| compound | space group | case | method | remark | substitution energy E_sub [eV] |
|---|---|---|---|---|---|
| ScPdSn | P-62c, no. 190 | cadmium-on-palladium substitution (10-fold site), 1/12 substitution | PET-OMat-S (machine-learned potential) | - | 1.69 |
| In4P3Sb | P1, no. 1 | selenium-on-antimony substitution (site 1 of 2), 1/4 substitution | PBEsol+D3(BJ) | doubtful: it includes the strain energy of another functional's geometry | -0.54 |
| MgFeF4 | C2/c | O substituting for F (next to 1 Fe and 2 Mg), 1 in 16 | HSE | doubtful: it includes the strain energy of another functional's geometry | 2.55 |
| NaAlPO4F | C2/c | Si substituting for P, 1 in 4 | r²SCAN | - | 1.46 |
| NaBaHfNbO6 | F-43m | W substituting for Nb, 1 in 4 | GGA-PBEsol | doubtful | 2.35 |
| NbMo3S2Se6 | P-6m2, no. 187 | iodine-on-selenium substitution (site 3 of 3), 1/18 substitution | r²SCAN | doubtful: it includes the strain energy of another functional's geometry | 1.75 |
| Th3P4 | I-43d | Se substituting for P, 1 in 16 | r²SCAN | - | -0.56 |
| Sr3Sn2O7 | Cmcm, no. 63 | hydrogen-on-oxygen substitution (site 1 of 4), 1/28 substitution | r2SCAN+rVV10 | - | 5.17 |
| CaCo2SiGe | I4mm, no. 107 | tin-on-silicon substitution, 1/5 substitution | DFT-LDA | doubtful: it includes the strain energy of another functional's geometry | 1.51 |
| Hf2Si | I4/mcm, no. 140 | aluminum-on-silicon substitution, 1/8 substitution | HSE | - | 1.41 |
| SrZnF4 | C2/c, no. 15 | potassium-on-strontium substitution, 1/4 substitution | MACE-MPA-0 (machine-learned potential) | - | 5.57 |
| CsVCl6 | F-43m | Sn substituting for V, 1 in 4 | GGA-PBEsol | - | 1.82 |